Calculated properties

Ca3 Hg2, (100)-cut slab, about 8 Å thick / PBE+D4 (remark: doubtful) / DOS near EF (about ±0.2 eV) 0.687 states/eV per atom
Ca1 Cu1 P1 (P6_3/mmc) / PBE (remark: doubtful) / DOS near EF (about ±0.2 eV) 0.083 states/eV per atom
Ca1 Ge1 Si1 (R3m), (11-20) slab, 5.9 Å film / r²SCAN / DOS near EF (about ±0.2 eV) 0.742 states/eV per atom
C2 Ti1 V1 (P4/mmm), (110) slab, 6.3 Å film / LDA / DOS near EF (about ±0.2 eV) 0.272 states/eV per atom
Ru2IrNi2Al5 (P4mm) / LDA / DOS near EF (about ±0.2 eV) 0.453 states/eV per atom
D019 Ti3Sn (P6_3/mmc) / PBE / DOS near EF (about ±0.2 eV) 1.037 states/eV per atom
Al3 Cu1 Ni1 (P3m1), (11-20) slab, 6.1 Å film / PBEsol / DOS near EF (about ±0.2 eV) 0.360 states/eV per atom
Hf1 Ti2 (C2/m), (100) slab, 21.2 Å film / PBE / DOS near EF (about ±0.2 eV) 1.241 states/eV per atom
Cr1 Fe1 Te2 (Imm2), (010) slab, 17.1 Å film / LDA / DOS near EF (about ±0.2 eV) 1.001 states/eV per atom / DOS spin polarization near EF -26.47 % / maximum local spin moment 3.581 μ_B
ZrLi (P4/nmm), (100) surface, 9.0 Å film / r²SCAN / DOS near EF (about ±0.2 eV) 0.781 states/eV per atom
Ga2 La1, (11-20)-cut slab, about 8 Å thick, with Cu for the outermost Ga / PBEsol (remark: doubtful) / DOS near EF (about ±0.2 eV) 0.796 states/eV per atom
bcc Fe, (111) slab, 4.0 Å film / PBEsol (remark: doubtful) / DOS near EF (about ±0.2 eV) 1.067 states/eV per atom / DOS spin polarization near EF -24.65 %
Ge1 Ni1 Pd1 Si1 (P2_1/m) / r²SCAN+rVV10 / DOS near EF (about ±0.2 eV) 0.333 states/eV per atom
Ge2 Hf1 Si2 Ti1 (C2), (100) slab, 8.8 Å film / LDA / DOS near EF (about ±0.2 eV) 0.515 states/eV per atom
TaW3Ag (Cm), (010) surface, 9.1 Å film / r²SCAN / DOS near EF (about ±0.2 eV) 0.743 states/eV per atom
TaWMo2Si8 (Cmm2), (010) surface, 3.9 Å film / revPBE / DOS near EF (about ±0.2 eV) 1.073 states/eV per atom
Ge3 Sn4 (C2/m), (001) slab, 6.1 Å film / PBEsol / DOS near EF (about ±0.2 eV) 0.406 states/eV per atom
2H-TaS2 (P6_3/mmc), nanosheet, 1 layer / PBE / DOS near EF (about ±0.2 eV) 0.738 states/eV per atom
Se1 Ta1 Te1 (R3m), nanosheet, 2 layers / PBEsol / DOS near EF (about ±0.2 eV) 0.883 states/eV per atom
beta-LiAl (Fd-3m) / PBE / DOS near EF (about ±0.2 eV) 0.180 states/eV per atom / mean Fermi speed 5.537 10⁵ m/s
Al1 Co1, (100)-cut slab, about 8 Å thick (on the ordered crystal's own axes), with Si for the outermost Al / PBE / DOS near EF (about ±0.2 eV) 0.870 states/eV per atom / DOS spin polarization near EF -20.70 % / maximum local spin moment 1.196 μ_B
face-centered tetragonal In, (100) slab, 10.1 Å film / PBEsol (remark: doubtful) / DOS near EF (about ±0.2 eV) 0.558 states/eV per atom
WAlN2 (P3m1), (11-20) surface, 7.4 Å film / r²SCAN / DOS near EF (about ±0.2 eV) 0.141 states/eV per atom
L12 AuCu3 (Pm-3m) / PBE / DOS near EF (about ±0.2 eV) 0.279 states/eV per atom
Mo1 N2 Ti3 (Imm2) / r²SCAN / DOS near EF (about ±0.2 eV) 0.668 states/eV per atom
Ni1 Pd1 Si2 (P2_1/m), (010) slab, 6.8 Å film / r²SCAN / DOS near EF (about ±0.2 eV) 0.386 states/eV per atom
L12 Fe3Pt, (111) slab, 6.5 Å film / PBE / DOS near EF (about ±0.2 eV) 1.266 states/eV per atom / DOS spin polarization near EF -78.26 % / maximum local spin moment 2.951 μ_B
N2 Si1 Ti1 (R-3m) / PBE / DOS near EF (about ±0.2 eV) 0.151 states/eV per atom
C1 Hf2 N1 (P-3m1), (10-10) slab, 11.0 Å film / PBEsol / DOS near EF (about ±0.2 eV) 0.495 states/eV per atom
Co1 Ge2 Pt1 (Pmn2_1) / r²SCAN+rVV10 (remark: doubtful) / DOS near EF (about ±0.2 eV) 0.206 states/eV per atom
Al4 Cu1 Ru1 (I422) / PBEsol / DOS near EF (about ±0.2 eV) 0.499 states/eV per atom
Ge1 Se2 (P-3m1), nanosheet, 1 layer / rev-vdW-DF2 / DOS near EF (about ±0.2 eV) 0.332 states/eV per atom